crystal  space group  case  method  remark  formation enthalpy [eV/atom]
PbHgS2  P3m1  -  SCAN  -  -0.36
ZrTl6  Fm-3m  -  DFT (PBEsol)  -  0.06
CrOF2  P4/mmm  -  DFT (PBEsol)  not the ground state  -2.22
Ca4AgPd3Zn2  C2  -  r2SCAN+rVV10  -  -0.57
Ru2Pt2Ni5  C2/m  -  r2SCAN-L  doubtful: it includes the strain energy of another functional's geometry  0.09
ZrRh8  I4/mmm  -  DFT (PBEsol)  -  -0.24
CrIr3  Cmcm  -  DFT (r2SCAN)  doubtful: a missing or small moment may come from starting with too little spin, or none  -0.16
Hf3WCo2Ge3  Amm2  -  SevenNet-l3i5 (machine-learned potential)  -  -0.61
MgCd2F6  P-31m  -  vdW-DF-cx  doubtful: it includes the strain energy of another functional's geometry  -2.61
V2RuPt  Cmmm  -  BLYP  doubtful: it includes the strain energy of another functional's geometry  -0.39
Al2Ga2N2PAs  Amm2  ordered Amm2 structure with 50% unlike-atom pairs  hybrid DFT (HSE06)  doubtful: it includes the strain energy of another functional's geometry  -0.49
Pb2GeS3  Amm2  -  DFT (r2SCAN)  -  -0.48
NiAu2In3  P3m1  -  BLYP  doubtful: it includes the strain energy of another functional's geometry  0.16
MnFe8Pt3  Pmmm  -  hybrid DFT (HSE06)  not the ground state; doubtful: it relaxed to a cell whose proportions differ from the given one's by over 8%  -0.35
Sn2GeSiO8  I-4  -  MS2  doubtful: it includes the strain energy of another functional's geometry  -2.02
HgCd3S3Te  P3m1  -  DFT (PBEsol)  -  -0.41